DFT results

GeSi₂ (Cm), B at the Si position (site 8 of 8), site fraction 1/16 by PBEsol => unit-cell parameter a 20.08 Å, unit-cell parameter b 3.845 Å, c-axis lattice parameter 6.662 Å, average bond length at the dopant site (4 nearest neighbors) 2.104 Å, ΔV/V (per-atom volumes) -3.716 %
cubic ZrP₂O₇ (Pa3̄), N at the O position (next to 2 P), site fraction 1/28 by PBEsol => computed widest DOS gap near the Fermi level EF 3.825 eV, computed gap between the highest occupied and lowest unoccupied levels 0.000 eV
TiTaSi4 (P21/m), (010) surface, 7.2 Å film by rSCAN => vacuum work function 4.48 eV
2H-SiC (P6₃mc), neutral antisite C on the Si sublattice, calculated in a cell of 36 atoms by PBE => computed widest DOS gap near the Fermi level EF 2.253 eV, computed gap between the highest occupied and lowest unoccupied levels 2.253 eV; vs expt.: undoped SiC (2H, P63mc): band gap 3.2 eV
LiNbO3-type LiTaO₃, neutral antisite Li on the Ta sublattice, 40 atoms per supercell, pure elements as reference by PBE (remark: doubtful: it includes the strain energy of another functional's geometry) => formation enthalpy 13.77 eV
In2GaSbAs2 (P3m1), (11-20) surface, 6.6 Å film by LDA => computed minimum direct band gap 0.629 eV
WMo₃Se₆Te₂ (Pm) by optB88-vdW (remark: doubtful) => reciprocal of the direction-averaged inverse hole effective mass 0.827 mₑ
Ta5NbN3 (Cm) by PET-MAD-S 1.6 (machine-learned potential) => E_form -1.06 eV/atom
Ag-In compound AgIn (C2/m), (100) slab, 12.2 Å thick by PBEsol (remark: doubtful) => near-Fermi-level density of states (DOS, window half-width ≈ 0.2 eV) 0.326 states/eV per atom
LiAg3 (P63/mmc) by PBEsol => average volume per atom 16.0 Å³/atom
hexagonal Gd2O3 (P-3m1) by PBEsol => largest local magnetic moment (spin contribution) 6.759 μ_B
Sn₃SiGe₄ (P4̄3m) by GFN1-xTB (tight binding) => Hill shear modulus 23.70 GPa, VRH-averaged elastic modulus E 63.75 GPa, energy of mixing ΔE_mix (reference states: SiGe and SnGe, both in space group F4̄3m) -22.74 meV/atom